According to r²SCAN, the F-decorated Ge dangling-bond defect (two Ge-Ge back bonds, one Ge-O back bond) close to the Ge(001)-Al$_{2}$O$_{3}$ interface (d = 0.2 Å into Ge, interface 2: lower Ge(001)/Al$_{2}$O$_{3}$) (remark: one site in one model; the site was built around H, so may be tight; a lower structure may be missing; not checked against measurements) has an E(products) − E(reactants) for passivation by atom exchange with molecular F$_{2}$, with ε$_{F}$ at germanium midgap of -3.27 eV and a ΔE$_{pass}$ (from HF, 1/2 H$_{2}$ released, E$_{F}$ at Ge midgap, negative if exothermic) of -0.46 eV.
According to B3LYP-D4/C-PCM with no outer waters, aqueous C2H7O7P2⁻ (singlet, closed by a hydrogen bond from an acidic OH to another of its oxygens, protonated at alcohol O and phosphoryl O ×3; ligand, in any protonation state: 1-hydroxyethane-1,1-diphosphonate) has a highest normal-mode frequency (harmonic) of 3748 cm-1.